First-principles data

According to r²SCAN, monoclinic Br6 Li3 Lu1 (space group C2) has a shear modulus of elasticity of 11 GPa and an elastic modulus of 26 GPa.
According to r²SCAN, Zr12Tl3Sn (space group Im-3m) has an atomic volume of 22.3 A^3/atom.
According to r²SCAN, the triclinic O7 V4(001) surface (space group P-1) has a vacuum work function of 4.32 eV.
At the HSE level, monoclinic Ag1 Cd2 Se4 Tl1 (space group Cm) (remark: k-mesh untested) shows an aa component of the lattice thermal conductivity tensor at 300 K (phonon Boltzmann equation, DFT-HSE06) of 1.43 W/m·K, a HSE06 phonon thermal conductivity in the b direction at 300 K from Boltzmann transport theory of 1.61 W/m·K, a HSE06 lattice thermal conductivity κ_lat in the c direction at 300 K from the phonon Boltzmann equation of 1.26 W/m·K, a directionally averaged lattice thermal conductivity κL of the isotopically pure crystal at 300 K from the HSE06 phonon BTE of 1.44 W/m·K and a phonon thermal conductivity in the direction of highest conductivity at 300 K from HSE06 Boltzmann transport calculations of 1.61 W/m·K.
At the r²SCAN level, monoclinic Li6 Sn3 Tl1 (space group P21/m) shows an atomic volume of 19.8 A^3/atom.
According to r2SCAN+rVV10, tetragonal Ag1 Cu1 Ge1 Hg1 Se4 (space group I-4) has a crystal density of 6.47 g/cc, a decomposition energy ΔEd (compound minus competing phases) of 12 meV atom⁻¹ and an E_coh per atom of 3.12 eV atom⁻¹.
According to rev-vdW-DF2, tetragonal Os2 Si2 Th1 (space group I4/mmm) has a crystal density of 12.77 g/cc, a decomposition energy ΔEd (compound minus competing phases) of -116 meV atom⁻¹ and a D(EF) of 0.55 per eV per atom.
According to r²SCAN, MgGa2SiN4 (space group I-42m) has a lattice thermal conductivity along the most conductive direction at 300 K (BTE, r2SCAN) of 89.00 W/m·K and a relative increase in r²SCAN κ_lat at T = 300 K on removing phonon-isotope scattering of 6.9 %.
According to r2SCAN+rVV10, rhombohedral As1 Bi1 Hg1 (space group R3m) has a shear modulus of elasticity of 10 GPa and an elastic modulus of 27 GPa.
At the r²SCAN level, Ti4GaN2 (space group P63/mmc) shows a formation energy of -1.38 eV atom⁻¹.
According to r2SCAN+rVV10, As2TeSe2 (space group R3m) has a formation energy of -0.07 eV atom⁻¹.
According to r²SCAN, orthorhombic Co2 Hf2 Si3 Zr1 (space group Cmcm) has a shear modulus of elasticity of 111 GPa and an elastic modulus of 274 GPa.
According to anisotropic Eliashberg theory in PBEsol, orthorhombic Mg1 N5 Ti4 (space group Immm) has a Tc obtained by solving the anisotropic Eliashberg equations of 6.2 K.
According to Meep, on r2SCAN, LaIr2B2 (space group Fddd) has a photomask dense-line image contrast of 97.7 % and a mask-induced best-focus difference between two pitches of 5.6 nm.
At the HSE level, tetragonal Ag1 Pd3 S4 (space group P42/m) shows a computed Eg of 0.00 eV.
According to r²SCAN, monoclinic P2 S4 Sc5 (space group C2/m) has a bulk elastic modulus of 86 GPa.